Relaxed structures from a DFT study of Zr on Si's site next to interstitial Li in SiO2 (P3221)

They can include metastable forms and reference structures, such as a clean host or a free molecule. Learned potentials proposed many of the starting structures, and made any amorphous part.

A periodic cell (LiO96Si47Zr, charge -1), relaxed in HSE06:
145
Lattice="-12.2981 4.2602 0 -2.4596 -12.7805 0 7.3788 4.2602 10.8321" pbc="T T T"
Si -6.024 -10.533 0.039
Si -1.158 -2.087 0.007
Si -6.096 -2.016 0.035
Si -10.981 -1.926 0.024
Si -8.416 2.209 0.099
O -11.99 -6.121 0.501
O -4.556 -10.223 0.606
O -7.092 -6.029 0.619
O -11.99 2.392 0.627
O -2.174 -6.005 0.652
O -9.543 -1.654 0.694
O -4.641 -1.749 0.671
O -6.933 2.2 0.703
O -2.138 -10.99 1.146
O -4.645 -6.766 1.127
O -9.536 -6.771 1.152
O -7.106 -2.51 1.188
O -2.189 -2.467 1.163
O -12.003 -2.439 1.158
O -9.497 1.772 1.223
O -4.464 1.694 1.257
Si -11.025 -6.532 1.718
Si -3.57 -10.683 1.813
Si -6.088 -6.505 1.794
Si -1.16 -6.472 1.821
Si -8.552 -2.22 1.831
Si -3.635 -2.23 1.84
Si -10.968 2.001 1.826
Si -5.934 1.851 1.894
O -6.625 -7.878 2.448
O -9.108 -3.595 2.444
O -11.513 -7.877 2.451
O -1.662 -7.832 2.489
O -4.143 -3.6 2.487
O -1.672 0.724 2.452
O 0.841 -3.604 2.555
O -6.413 0.492 2.604
O -11.013 -5.348 2.819
O -3.534 -9.548 2.946
O -6.022 -5.36 2.916
O -1.073 -5.313 2.934
O 1.34 -1.075 2.919
O -8.456 -1.11 2.993
O -3.51 -1.082 2.956
O -5.95 3.039 2.972
Si -10.075 -4.267 3.544
Si -7.54 -8.543 3.596
Si -5.07 -4.272 3.638
Si -2.575 0.056 3.609
Si -10.01 4.298 3.592
Si -2.655 -8.372 3.662
Si -0.141 -4.24 3.672
Si -7.5 -0.019 3.682
O -8.595 -7.475 4.182
O -10.993 -3.143 4.239
O -6.042 -3.122 4.249
O -8.409 1.191 4.233
O 1.362 1.18 4.237
O -3.553 -7.24 4.293
O -1.078 -3.111 4.325
O -3.543 1.153 4.281
O -9.175 -4.96 4.685
O -1.601 -0.578 4.722
O -1.704 -9.097 4.764
O -4.16 -4.883 4.776
O 0.77 -4.92 4.825
O -9.096 3.653 4.758
O -4.151 3.651 4.771
O -6.708 -0.661 4.915
Si -8.636 -6.336 5.319
Si 1.305 -6.314 5.426
Si -6.062 -2.038 5.443
Si -1.158 -1.949 5.449
Si -8.536 2.292 5.407
Si -3.632 2.279 5.434
Si 1.277 2.313 5.382
Si -3.633 -6.166 5.681
O -1.97 -6.311 5.884
O -7.172 -6.12 5.906
O -9.487 -1.868 5.993
O -4.598 -1.735 5.993
O 2.738 2.536 6.033
O 0.323 -1.75 6.067
O -2.182 2.483 6.087
O -7.101 2.561 6.084
O -4.826 -7.135 6.358
O -7.14 5.988 6.534
O -7.035 -2.581 6.635
O 2.765 -2.497 6.559
O -2.155 -2.335 6.631
O -4.658 1.792 6.579
O 0.306 1.807 6.563
O 0.428 -6.815 6.678
Si -6.19 -6.704 7.063
Si -1.097 -6.569 7.191
O -3.674 -5.227 7.165
Si -8.509 -2.27 7.199
Si 1.316 -2.257 7.224
Si -6.114 1.979 7.226
Si -1.136 2.049 7.227
Si 3.719 2.002 7.186
Si -3.668 -2.201 7.287
O -4.356 4.744 7.742
O -6.656 0.575 7.787
O -8.974 -3.653 7.939
O 0.843 -3.638 7.9
O 3.193 0.646 7.862
O -1.555 0.679 7.939
O -1.59 -7.894 7.968
O -6.177 -5.549 8.199
O -1.045 -5.387 8.299
O 3.787 -5.397 8.34
O -3.616 -0.867 8.251
O 1.379 -1.144 8.389
O 3.831 3.123 8.353
O -1.079 3.189 8.359
O -6.076 2.986 8.489
Zr -4.543 -4.386 8.61
Si 2.294 -8.55 9.03
Li -7.37 -4.371 8.975
Si -0.131 -4.286 9.01
Si -7.54 -0.02 8.997
Si 2.3 -0.002 9.038
Si -2.591 0.073 9.013
Si -5.145 4.188 9.018
Si -0.138 4.282 9.059
O -6.101 -3.204 9.586
O 1.414 -7.433 9.74
O -1.076 -3.158 9.663
O 3.848 -3.133 9.666
O 1.371 1.121 9.715
O -3.464 1.234 9.703
O -6.085 5.321 9.682
O -1.097 5.389 9.723
O -6.596 -0.658 10.125
O 5.812 3.57 10.089
O 0.75 -4.95 10.195
O -1.721 -0.668 10.156
O 3.262 -0.628 10.167
O 0.755 3.614 10.226
O -4.138 3.695 10.178
O -3.775 -4.857 10.359
Si -6.095 -2.083 10.722
Si -1.167 -2.024 10.809
Si 3.765 -2.012 10.825

A periodic cell (LiO96Si47Zr, net moment 1 μB), relaxed in HSE06:
145
Lattice="-12.2981 4.2602 0 -2.4596 -12.7805 0 7.3788 4.2602 10.8321" pbc="T T T"
Si -5.995 -10.556 0.035
Si -8.544 -6.266 0.007
Si -3.657 -6.21 0.011
Si -6.083 -2.036 0.045
Si -13.581 -5.982 0.082
Si -11.017 -2.006 0.053
Si -8.486 2.168 0.056
O -12.029 -5.947 0.554
O -6.981 2.288 0.632
O -12.001 2.385 0.631
O -4.556 -10.236 0.665
O -7.112 -6.032 0.681
O -2.213 -5.987 0.68
O -4.628 -1.847 0.7
O -9.583 -1.736 0.731
O -9.609 -6.756 1.105
O -4.657 -6.771 1.152
O -2.165 -2.602 1.159
O -12.056 -2.508 1.184
O -7.115 -2.523 1.181
O -4.512 1.702 1.202
O -9.505 1.793 1.248
O -2.102 -10.725 1.391
Si -11.069 -6.48 1.741
Si -6.093 -6.529 1.835
Si -1.208 -6.495 1.834
Si -3.591 -2.306 1.847
Si -5.99 1.868 1.818
Si -10.99 1.988 1.825
Si -3.619 -10.663 1.906
Si -8.553 -2.262 1.852
O -11.591 -7.862 2.376
O -6.623 -7.907 2.474
O -1.769 -7.84 2.517
O -9.079 -3.649 2.474
O -6.487 0.495 2.492
O -11.471 0.611 2.503
O -1.645 0.694 2.465
O -4.119 -3.635 2.585
O -10.98 -5.376 2.917
O -3.46 -1.132 2.944
O 1.321 -1.112 2.949
O -5.978 3.018 2.94
O -6.005 -5.404 2.982
O -1.089 -5.372 2.987
O -8.445 -1.164 3.026
O -3.689 -9.566 3.086
Si -7.565 -8.587 3.597
Si -10.015 -4.293 3.615
Si -0.129 -4.263 3.643
Si -7.484 -0.034 3.646
Si -2.56 0.021 3.608
Si -10.008 4.276 3.567
Si -2.676 -8.468 3.693
Si -5.111 -4.266 3.69
O -8.613 -7.51 4.177
O -8.399 1.153 4.229
O -10.907 -3.16 4.33
O -6.091 -3.143 4.304
O -1.046 -3.114 4.297
O -3.527 1.11 4.291
O 1.384 1.154 4.251
O -3.589 -7.348 4.39
O -9.079 -4.986 4.728
O -1.573 -0.58 4.73
O -9.035 3.641 4.693
O -1.695 -9.127 4.792
O 0.794 -4.911 4.798
O -6.593 -0.631 4.844
O -4.179 3.6 4.775
O -4.242 -4.885 4.899
Si -8.6 -6.392 5.339
Si -1.082 -1.947 5.411
Si -3.638 2.238 5.443
Si -8.493 2.286 5.373
Si 1.297 2.265 5.408
Si 1.306 -6.281 5.466
Si -6.086 -2.022 5.47
Si -3.711 -6.25 5.559
O -7.095 -6.287 5.887
O -4.595 -1.835 6.032
O 0.381 -1.741 6.049
O -7.051 2.531 6.047
O -2.189 2.516 6.091
O 2.743 2.511 6.07
O -2.251 -5.986 6.196
O -9.563 -1.772 6.158
O 0.287 1.744 6.547
O 0.255 -6.747 6.603
O 2.815 -2.467 6.55
O -2.076 -2.355 6.599
O -4.642 1.713 6.593
O -7.113 5.961 6.551
O -4.697 -6.775 6.725
O -7.077 -2.452 6.669
Si -6.256 -6.773 7.181
Si -3.563 -2.21 7.214
Si 1.375 -2.23 7.214
Si -6.107 1.942 7.221
Si -1.151 2.003 7.214
Si 3.754 2.001 7.219
Si -1.178 -6.501 7.274
Si -8.531 -2.218 7.322
O -4.253 4.546 7.71
O -6.678 0.557 7.812
O -8.984 -3.634 7.939
O 0.875 -3.62 7.878
O -1.658 0.633 7.869
O 3.224 0.643 7.896
O -1.673 -7.842 7.989
O -3.878 -3.562 7.975
O -3.598 -1.019 8.31
O -6.541 -5.818 8.418
O -1.056 -5.322 8.402
O 1.407 -1.144 8.401
O -1.029 3.095 8.384
O 3.865 3.137 8.354
O 3.774 -5.353 8.482
O -6.085 2.95 8.481
Si -0.01 -4.255 9.045
Si -2.611 0.024 9.012
Si -5.122 4.125 9.013
Si 2.362 -8.559 9.054
Zr -5.519 -4.277 9.053
Li -2.602 -4.264 9.071
Si 2.296 0.025 9.058
Si -7.596 0.096 9.062
Si -0.143 4.22 9.098
O 3.749 -2.973 9.593
O 1.444 -7.413 9.714
O -1.045 -3.185 9.707
O -6.481 -2.704 9.698
O -3.507 1.14 9.733
O 1.323 1.14 9.682
O -6.045 5.283 9.65
O -1.158 5.237 9.795
O -3.884 -4.995 10.14
O -1.661 -0.67 10.119
O 0.858 -4.919 10.205
O 5.713 3.536 10.202
O -4.153 3.613 10.198
O 0.829 3.618 10.234
O 3.199 -0.541 10.267
O -6.69 -0.279 10.356
Si 6.219 2.135 10.817

A periodic cell (LiO96Si47Zr, charge +1), relaxed in HSE06:
145
Lattice="-12.2981 4.2602 0 -2.4596 -12.7805 0 7.3788 4.2602 10.8321" pbc="T T T"
Si -5.994 -10.567 0.013
Si -8.529 -6.267 0.001
Si -11.013 -2.027 0.032
Si -6.061 -2.022 0.019
Si -13.565 -6.009 0.145
Si -8.48 2.143 0.064
O -12.009 -5.972 0.571
O -6.994 2.348 0.629
O -11.935 2.466 0.557
O -4.559 -10.271 0.665
O -7.087 -6.052 0.655
O -2.185 -6.004 0.656
O -9.563 -1.758 0.676
O -4.599 -1.826 0.661
O -9.59 -6.761 1.102
O -4.632 -6.78 1.143
O -12.034 -2.518 1.182
O -7.089 -2.505 1.164
O -2.115 -2.537 1.152
O -9.509 1.724 1.218
O -4.531 1.67 1.155
O -2.105 -10.706 1.443
Si -11.038 -6.49 1.762
Si -6.069 -6.531 1.82
Si -1.194 -6.518 1.821
Si -8.541 -2.267 1.814
Si -3.568 -2.28 1.816
Si -5.989 1.871 1.8
Si -10.992 1.984 1.793
Si -3.637 -10.667 1.928
O -11.573 -7.876 2.376
O -9.064 -3.654 2.441
O 0.753 -3.643 2.42
O -6.605 -7.899 2.473
O -1.756 -7.878 2.475
O -4.085 -3.627 2.534
O -6.524 0.506 2.456
O -1.628 0.683 2.495
O -10.96 -5.382 2.926
O -3.474 -1.122 2.932
O 1.348 -1.13 2.923
O -5.948 3.01 2.925
O -5.977 -5.389 2.952
O -1.088 -5.41 2.992
O -8.467 -1.163 2.987
O -3.719 -9.553 3.088
Si -7.558 -8.58 3.584
Si -9.991 -4.283 3.598
Si -5.075 -4.251 3.643
Si -0.133 -4.275 3.61
Si -7.517 -0.029 3.613
Si -2.571 0.015 3.619
Si -10.002 4.268 3.566
Si -2.665 -8.477 3.667
O -8.637 -7.514 4.137
O 1.374 1.138 4.236
O -8.43 1.157 4.201
O -3.545 -7.32 4.345
O -10.884 -3.151 4.312
O -6.048 -3.125 4.27
O -1.048 -3.133 4.28
O -3.533 1.122 4.282
O -9.047 -4.972 4.707
O 0.846 -4.889 4.738
O -9.042 3.64 4.7
O -1.694 -9.14 4.771
O -6.636 -0.63 4.822
O -1.622 -0.613 4.761
O -4.184 3.62 4.779
O -4.203 -4.855 4.864
Si -8.601 -6.397 5.297
Si 1.351 -6.252 5.426
Si -6.077 -2.004 5.427
Si -1.092 -1.983 5.405
Si -8.502 2.275 5.361
Si -3.631 2.253 5.43
Si 1.297 2.253 5.394
Si -3.66 -6.224 5.506
O -7.075 -6.326 5.804
O -4.587 -1.763 5.992
O -7.051 2.508 6.017
O 2.749 2.495 6.048
O -9.498 -1.759 6.098
O 0.36 -1.761 6.053
O -2.18 2.528 6.074
O -2.213 -5.961 6.172
O 2.809 -2.481 6.541
O 0.288 1.738 6.538
O -7.093 5.973 6.53
O 0.308 -6.683 6.589
O -2.093 -2.442 6.588
O -4.626 1.733 6.592
O -4.655 -6.744 6.675
O -7.009 -2.488 6.668
Si -6.217 -6.753 7.091
Si -1.139 -6.491 7.244
Si -3.572 -2.188 7.156
Si 1.373 -2.235 7.21
Si -6.098 1.963 7.201
Si -1.15 2.009 7.199
Si 3.766 1.996 7.195
Si -8.497 -2.234 7.272
O -6.644 0.577 7.814
O -4.186 4.628 7.752
O -1.625 -7.851 7.932
O -8.978 -3.642 7.879
O -4.023 -3.578 7.863
O 0.873 -3.623 7.882
O -1.68 0.641 7.854
O 3.25 0.636 7.88
O -6.482 -5.64 8.226
O -3.557 -1.095 8.336
O 3.875 3.136 8.33
O -1.07 -5.324 8.401
O 1.413 -1.139 8.385
O -6.078 3.015 8.426
O -1.021 3.114 8.362
O 3.835 -5.391 8.45
Si 2.367 -8.546 9.008
Zr -5.437 -4.279 9.047
Li -2.598 -4.262 9.036
Si -0.012 -4.259 9.046
Si -2.601 0.013 9.01
Si 2.316 0.024 9.04
Si -7.568 0.077 9.038
Si -5.1 4.151 9.004
Si -0.106 4.233 9.048
O 3.776 -3.015 9.599
O -5.988 5.338 9.634
O 1.455 -7.391 9.661
O -1.071 -3.195 9.694
O -3.532 1.105 9.719
O 1.352 1.149 9.663
O -1.096 5.321 9.706
O -6.438 -2.883 9.859
O -1.64 -0.666 10.116
O -3.999 -4.973 10.21
O 0.854 -4.918 10.209
O 3.22 -0.562 10.24
O -4.151 3.594 10.181
O 0.831 3.635 10.212
O 5.739 3.579 10.162
O -6.647 -0.367 10.298
Si 3.743 -1.965 10.83
Si 6.25 2.192 10.796

A periodic cell (LiO96Si47Zr, net moment 1 μB), relaxed in HSE06:
145
Lattice="-12.2981 4.2602 0 -2.4596 -12.7805 0 7.3788 4.2602 10.8321" pbc="T T T"
Si -6.026 -10.502 0.02
Si -13.514 -6.261 0.047
Si -3.624 -6.276 0.007
Si -11.026 -2.06 0.003
Si -8.385 2.152 0.122
O -4.525 -10.187 0.52
O -11.979 -6.125 0.54
O -7.075 -6.031 0.622
O -9.567 -1.811 0.636
O -4.622 -1.759 0.631
O -11.996 2.415 0.611
O -2.183 -6.012 0.67
O -6.906 2.019 0.717
O -7.083 -2.533 1.117
O -2.186 -2.544 1.142
O -9.521 -6.77 1.155
O -4.638 -6.783 1.156
O -12.039 -2.528 1.172
O -9.509 1.643 1.17
O -4.41 1.76 1.292
O -2.107 -10.764 1.371
Si -3.643 -10.648 1.799
Si -11 -6.549 1.752
Si -6.094 -6.528 1.8
Si -1.189 -6.53 1.829
Si -8.527 -2.271 1.777
Si -3.63 -2.258 1.803
Si -10.962 1.939 1.776
Si -5.893 1.812 1.921
O -1.746 0.707 2.277
O -11.498 0.573 2.432
O -11.506 -7.883 2.488
O -6.638 -7.895 2.452
O -1.762 -7.882 2.484
O -9.031 -3.632 2.462
O -4.188 -3.609 2.46
O -6.291 0.451 2.682
O -10.964 -5.365 2.853
O -6.022 -5.4 2.948
O 1.399 -1.167 2.901
O -8.414 -1.114 2.893
O -3.477 -1.137 2.948
O -3.723 -9.582 3.004
O -1.084 -5.413 2.988
O -5.985 3.035 2.959
Si -2.531 0.038 3.512
Si -7.558 -8.568 3.594
Si -2.693 -8.513 3.644
Si -10.01 -4.286 3.559
Si -5.097 -4.268 3.617
Si -0.123 -4.284 3.609
Si -9.993 4.228 3.6
Si -7.473 -0.06 3.657
O -8.597 -7.497 4.204
O -10.938 -3.157 4.239
O -1.024 -3.114 4.24
O -8.404 1.146 4.18
O -3.599 -7.391 4.342
O -6.045 -3.159 4.304
O -3.463 1.11 4.264
O 1.335 1.067 4.263
O -1.401 -0.53 4.508
O -1.735 -9.207 4.739
O -9.102 -4.963 4.707
O -4.13 -4.885 4.74
O 0.819 -4.912 4.763
O -9.073 3.595 4.766
O -4.148 3.611 4.752
O -6.762 -0.719 4.936
Si -8.589 -6.351 5.334
Si -0.983 -1.878 5.275
Si 1.304 -6.306 5.399
Si -8.499 2.224 5.378
Si -3.595 2.246 5.401
Si 1.259 2.207 5.395
Si -3.64 -6.233 5.462
Si -6.092 -2.065 5.489
O -7.087 -6.205 5.87
O 0.478 -1.752 5.938
O -9.527 -1.858 6.049
O -4.619 -1.732 6.024
O -7.042 2.481 6.011
O 2.729 2.454 6.017
O -2.155 -6.033 6.05
O -2.16 2.527 6.066
O -2.016 -2.112 6.458
O -4.604 1.716 6.545
O 0.305 -6.782 6.57
O -4.641 -6.667 6.65
O 2.84 -2.579 6.565
O 0.28 1.738 6.587
O -7.092 6.031 6.569
O -7.055 -2.597 6.687
Si -3.485 -2.211 7.079
Si -6.172 -6.537 7.163
Si -1.155 -6.529 7.207
Si -8.534 -2.261 7.239
Si 1.373 -2.288 7.17
Si -6.06 1.962 7.18
Si -1.172 2.011 7.231
Si 3.734 1.982 7.18
O -3.71 -3.735 7.469
O 0.788 -3.641 7.828
O -6.601 0.594 7.829
O -4.145 4.835 7.832
O -1.666 -7.908 7.856
O -1.714 0.645 7.877
O 3.265 0.608 7.862
O 3.259 -7.886 7.983
O -6.339 -5.341 8.205
O -3.53 -1.191 8.345
O 1.419 -1.17 8.332
O 3.764 3.134 8.324
O -1.069 -5.407 8.36
O 3.813 -5.377 8.363
O -5.999 3.066 8.351
O -1.092 3.135 8.379
Si 2.217 -8.559 9.044
Li -7.537 -4.292 9.048
Zr -4.752 -4.283 9.044
Si -0.139 -4.264 8.998
Si -7.516 0.001 9.015
Si -2.632 -0.037 9.014
Si 2.324 -0.026 9.008
Si -5.058 4.197 8.994
Si -0.146 4.266 9.02
O -1.068 -3.128 9.648
O 1.39 1.116 9.646
O 1.343 -7.432 9.75
O 3.853 -3.122 9.671
O -3.593 1.064 9.693
O -6.019 5.309 9.66
O -1.06 5.419 9.667
O -6.343 -3.252 9.91
O 5.718 3.532 10.099
O 0.766 -4.913 10.171
O -6.57 -0.622 10.156
O -1.677 -0.642 10.166
O 3.237 -0.639 10.185
O -4.138 3.577 10.161
O 0.792 3.611 10.158
O -3.686 -4.836 10.602
Si -1.153 -2.016 10.815
Si 6.217 2.15 10.824
Si 1.306 2.234 10.804

A periodic cell (LiO96Si47Zr, charge -1), relaxed in HSE06:
145
Lattice="-12.2981 4.2602 0 -2.4596 -12.7805 0 7.3788 4.2602 10.8321" pbc="T T T"
Si -6.117 -2.021 0.022
Si -8.601 2.143 0.076
O -12.026 -5.989 0.548
O -4.618 -10.254 0.641
O -7.113 -6.063 0.613
O -9.523 -1.728 0.613
O -7.095 2.301 0.64
O -2.203 -6.019 0.682
O -4.693 -1.734 0.669
O -2.233 -2.623 0.914
O -11.99 -2.435 1.044
O -2.135 -10.922 1.147
O -4.658 -6.798 1.078
O -9.603 -6.748 1.095
O -4.597 1.717 1.133
O -7.123 -2.563 1.165
O -9.618 1.764 1.244
O 0.003 -1.962 1.277
Si -11.067 -6.5 1.735
Si -3.554 -2.296 1.686
Si -3.59 -10.73 1.793
Si -6.083 -6.536 1.772
Si -1.115 -6.51 1.762
Si -8.568 -2.251 1.797
Si -6.049 1.902 1.794
Si -10.999 1.906 2.066
O -11.565 -7.887 2.386
O -6.613 -7.905 2.43
O -1.53 -7.935 2.397
O -9.153 -3.606 2.436
O -4.143 -3.625 2.417
O -6.507 0.532 2.496
O -1.608 0.68 2.456
O -11.23 0.466 2.762
O -3.514 -9.593 2.934
O -10.995 -5.389 2.902
O -5.987 -5.401 2.905
O -3.422 -1.178 2.864
O -6.006 3.075 2.894
O -0.998 -5.433 2.959
O -8.468 -1.135 2.959
O 1.499 -1.223 3.202
Si -2.514 -8.494 3.547
Si -2.544 -0.036 3.549
Si -7.544 -8.572 3.569
Si -10.044 -4.286 3.591
Si -5.059 -4.255 3.569
Si -7.514 -0.024 3.626
Si -0.087 -4.353 3.726
Si -9.9 4.274 3.651
O -3.39 -7.278 4.105
O -8.538 -7.482 4.206
O -6.032 -3.152 4.239
O -3.522 1.061 4.222
O -8.404 1.178 4.226
O -10.957 -3.185 4.332
O -1.03 -3.172 4.28
O 1.457 1.153 4.284
O -1.638 -9.126 4.748
O -9.084 -4.962 4.681
O -4.128 -4.874 4.737
O -1.596 -0.641 4.708
O -4.137 3.56 4.695
O -6.654 -0.669 4.821
O -8.868 3.729 4.773
O 0.676 -5.005 4.991
Si -8.531 -6.326 5.339
Si -3.602 -6.272 5.345
Si -6.087 -2.052 5.416
Si -1.114 -2.009 5.393
Si -3.582 2.203 5.357
Si -8.444 2.299 5.389
Si 1.355 2.291 5.416
Si 1.271 -6.386 5.544
O -7.044 -6.088 5.848
O -4.621 -1.798 6.014
O -6.989 2.471 6.038
O -2.115 2.462 5.971
O -2.176 -6.019 6.082
O 0.333 -1.767 6.064
O 2.799 2.548 6.069
O -9.576 -1.891 6.19
O -4.632 -6.935 6.367
O 2.811 -2.443 6.526
O -4.549 1.713 6.55
O -7.07 -2.549 6.6
O -2.129 -2.45 6.557
O 0.343 1.798 6.568
O -7.049 6.024 6.552
O 0.256 -6.901 6.693
Si -6.035 -6.444 7.112
Si -3.617 -2.286 7.183
Si 1.371 -2.215 7.201
Si -5.991 1.99 7.211
Si -1.139 1.988 7.162
Si 3.816 2.045 7.223
Si -1.203 -6.533 7.251
Si -8.486 -2.273 7.323
O -4.162 4.921 7.737
O -1.638 0.594 7.79
O -4.029 -3.661 7.858
O 0.875 -3.593 7.899
O -6.533 0.621 7.863
O 3.27 0.683 7.887
O -1.792 -7.823 7.983
O -8.893 -3.645 8.053
O -1.093 -5.312 8.347
O -3.549 -1.114 8.31
O -1.122 3.083 8.342
O 3.892 3.189 8.344
O 3.867 -5.32 8.388
O 1.43 -1.1 8.357
O -5.924 3.102 8.356
Si -2.595 0.003 8.946
Zr -5.647 -4.535 9.034
Li -2.725 -4.269 9.026
Si -0.067 -4.237 9.016
Si -7.522 0.111 9.028
Si 2.329 0.056 9.033
Si -5.03 4.321 8.95
Si 2.338 -8.51 9.121
Si -0.256 4.215 9.076
O -6.245 -2.699 9.471
O 1.372 -7.298 9.599
O 3.815 -2.963 9.55
O -3.481 1.163 9.612
O -1.132 -3.174 9.651
O 1.34 1.157 9.656
O -6.031 5.326 9.673
O -1.254 5.255 9.772
O -4.509 7.231 9.892
O -1.659 -0.644 10.099
O -4.03 3.691 10.07
O -4.033 -4.999 10.169
O 0.779 -4.863 10.216
O 3.212 -0.549 10.235
O 0.699 3.605 10.216
O -6.677 -0.339 10.332
O 5.501 3.664 10.403
Si -3.578 2.315 10.741
Si 1.32 -6.263 10.825
Si -1.185 -2 10.802
Si 3.749 -1.949 10.811
Si -6.15 -1.803 10.777
Si 6.415 2.31 10.767
